Simulation summary

* Hf at the fcc Cu Σ9 (221)[1-10] symmetric tilt GB, most stable site, one solute atom per 0.77 nm²: r2SCAN meta-GGA nearest Cu neighbour distance from the Hf solute 2.49 angstrom, QTAIM charge of the Hf solute 1.65 e, Voronoi cell volume of the Hf solute 14.3 Å3